H interstitial defect in amorphous InGaZnO4, cooling rate = 270 K/ps, 168-atom sample no. 4
functional: r2SCAN + transition-state theory
remark: a learned potential made the glass; the activation energy is too high, to judge by measurements
lg(D / cm² s⁻¹) at 100 °C for q = +1: -19.9
lg(D / cm² s⁻¹) at 200 °C for q = +1: -16.1
lg(D / cm² s⁻¹) at 300 °C for q = +1: -13.6
lg(D / cm² s⁻¹) at 400 °C for q = +1: -11.9